α-quartz SiO2 in P3221, Hf on Si's site next to Mg on Si's site, charge -1, spin 1/2, about C1 symmetry, nucleus: Si with 4 O at 1.61 to 1.62 Å, 3.14 Å from the atom with the most spin / PBEsol on HSE06 geometries (remark: HSE06, which gave the structure, may spread the hole too far; the isotropic part lacks core polarization) / Si-29 contact hyperfine constant 0.41 MHz / anisotropic HF interaction constant b for ²⁹Si (defined by A∥ = a + 2b) -0.39 MHz
4H-silicon carbide, pair made of a Si-on-C antisite defect and substitutional O on the C site, 4H polytype, charge +1, spin 1/2, on the hexagonal site of C and the quasi-cubic site of C, about Cs symmetry, nucleus: Si with 4 C at 1.85 to 1.88 Å, 2.93 Å from the atom with the most spin, mean of 2 alike / r2SCAN on HSE06 geometries (remark: this charge is never the stable one; the isotropic part lacks core polarization) / Si-29 contact hyperfine constant -34.0 MHz / anisotropic HF interaction constant b for ²⁹Si (defined by A∥ = a + 2b) -2.01 MHz
zinc-blende SiGe in F-43m, interstitial W, an ordered alloy, charge +1, spin 1/2, about C3v symmetry, nucleus: Si with 4 Ge at 2.40 to 2.41 Å, 6.04 Å from the atom with the most spin, mean of 3 alike / DD-PBE0 on HSE06 geometries (remark: sensitive to the k-mesh; the isotropic part lacks core polarization) / Si-29 contact hyperfine constant -5.03 MHz / anisotropic HF interaction constant b for ²⁹Si (defined by A∥ = a + 2b) -1.25 MHz
c-silicon, pair made of Te on a lattice site and B on a lattice site, charge 0, spin 1/2, about Cs symmetry, nucleus: Si with 4 Si at 2.36 Å, 5.8 Å from the atom with the most spin, mean of 2 alike / r2SCAN on HSE06 geometries (remark: the cell is far too small for this state; sensitive to the k-mesh; the isotropic part lacks core polarization) / Si-29 contact hyperfine constant -20.0 MHz / anisotropic HF interaction constant b for ²⁹Si (defined by A∥ = a + 2b) -0.29 MHz
alpha-Al2O3 in R-3c, N on O's site next to Si on Al's site, charge -1, spin 1/2, about C1 symmetry, nucleus: Si with 1 N at 1.68 Å and 2 O at 1.76 to 1.77 Å, part of the defect and with the most spin / HSE06 (remark: this charge is never the stable one; the isotropic part lacks core polarization) / Si-29 contact hyperfine constant -2071 MHz / anisotropic HF interaction constant b for ²⁹Si (defined by A∥ = a + 2b) -58.2 MHz
sinoite (disilicon dinitride oxide), substitutional Ni on the Si site, charge -2, spin 1, about C1 symmetry, nucleus: Si with 1 O at 1.65 Å and 3 N at 1.65 to 1.75 Å, 3.04 Å from the atom with the most spin / PBEsol on HSE06 geometries (remark: the isotropic part lacks core polarization) / Si-29 contact hyperfine constant 1.77 MHz / anisotropic HF interaction constant b for ²⁹Si (defined by A∥ = a + 2b) 0.53 MHz
beta-silicon nitride, substitutional Re on the Si site, charge 0, spin 1/2, about Cs symmetry, nucleus: Si with 4 N at 1.71 to 1.75 Å, 2.98 Å from the atom with the most spin, mean of 2 alike / HSE06 (remark: the isotropic part lacks core polarization) / Si-29 contact hyperfine constant -1.48 MHz / anisotropic HF interaction constant b for ²⁹Si (defined by A∥ = a + 2b) -0.97 MHz
beta-gallium oxide in C2/m, monoclinic, pair made of substitutional Ti on the Ga site and substitutional Si on the Ga site, charge +1, spin 1/2, on the Ga site with 4 O at a mean 1.84 Å and the Ga site with 6 O at a mean 2.00 Å, about Cs symmetry, nucleus: Si with 4 O at 1.64 to 1.65 Å, part of the defect, 3.31 Å from the atom with the most spin / DD-PBE0 on HSE06 geometries (remark: the isotropic part lacks core polarization) / Si-29 contact hyperfine constant -0.37 MHz / anisotropic HF interaction constant b for ²⁹Si (defined by A∥ = a + 2b) -0.40 MHz